Simulation summary

crystal	space group	case	theory	remark	result
rhombohedral InAlGa2O6	R3, rhombohedral	-	PBEsol	-	D_calc 6.168 g/cm3; mean NN distance 1.937 Å; lattice parameter along the a axis 5.078 Å; cell parameter along the c axis 13.64 Å; average distance d_avg from Ga to the 6 nearest atoms 2.022 Å; average distance d_avg from Al to the 6 nearest atoms 1.932 Å
orthorhombic Nb2W(001) surface	Fmmm, orthorhombic	thickness t = 20.6 Å	PBEsol	-	density of states within about 0.2 eV of the Fermi energy 0.891 states/eV per atom
Ge4Se3S	-	S-site As (As_S) in a sheet, 1 out of 4	PET-OMat-S (machine-learned potential)	-	substitution energy 1.14 eV
orthorhombic IrNi2Au(110) surface	Pmmm, orthorhombic	thickness t = 6.5 Å	PBEsol	-	net magnetic moment μ 0.38 μB per atom
monoclinic CdSb4(001) surface	P2_1/c, monoclinic	thickness t = 18.1 Å	RPBE	-	ionization potential 4.47 eV
rhombohedral GaAlAs2	R3m, rhombohedral	-	HSE06	-	calculated largest E_g near the Fermi energy 1.903 eV; calculated highest occupied to lowest unoccupied eigenvalue gap 1.903 eV
rock-salt MgS(110) surface	Fm-3m, cubic	thickness t = 9.2 Å	PET-OMAD-S (machine-learned potential)	-	surface energy per unit area 1.01 J m⁻²
monoclinic H2MnO2	C2/m, monoclinic	neutral H interstitial (H_i), cell size N_atoms = 30	LDA	doubtful	total spin moment m_s of the cell 0.003 μ_B; largest single-site spin moment (m_max) 4.757 μ_B
rhombohedral In2Ga2AlP5	R3m, rhombohedral	-	PBEsol	-	frequency of the lowest Γ-point optical mode (negative values denote imaginary frequencies) 42.18 cm-1
rhombohedral GaBSb2(11-20) surface	R3m, rhombohedral	thickness t = 6.0 Å	LDA	-	calculated VBM–CBM gap 0.00 eV
tetragonal HfZrZn2	P4mm, tetragonal	-	PBE	-	volume 18.7 Å³/atom
InBiBr6	-	2D form	PBEsol	doubtful: the cell and its end members may not have kept one structure	mixing enthalpy ΔH_mix with respect to BiBr3 and InBr3 in the same 2D structure 3.504 meV per atom